Computed values

DFT-PBEsol run on wurtzite GaN (space group P63mc), Ni_{Ga} center, charge state 0, 3 unpaired spins finished: onsite force constant Φ_ii of the nickel atom along any direction = 13.1 eV/Å²